Formula, Space group, System, Theory, Hydrolysis energy (forming H2Te) [eV per H₂O]
Mg8Hg3TcTe12, P1, anion: Te, r²SCAN+rVV10, -0.59
SnIrTe, P21/c, anion: Te, r²SCAN+rVV10, 1.33